DFT results

thermal ALD of CoSi2 on Si-terminated CoSi2(111) from Co(Me-amd)2, then SiHCl3, then H2, doses: 10 Pa for 2 s then 100 Pa for 10 s then 100 Pa for 10 s, with 5 s purges, Me-amd: N,N'-dimethylacetamidinate by a mean-field microkinetic model on optB88-vdW//rev-vdW-DF2 (worse than guessing on published processes) (remark: this model missed its lab check; growth from the precursor alone may be false; the precursor already loosens a ligand as it lands; the model has no sink for the precursor's carbon, so any that stays limits growth; saturation is unsure, as dense layers rebuild the surface; self-limited growth, off the film's composition) => net Co growth per cycle (300 °C) 4.0 atoms/nm², net Si growth per cycle (300 °C) 2.7 atoms/nm²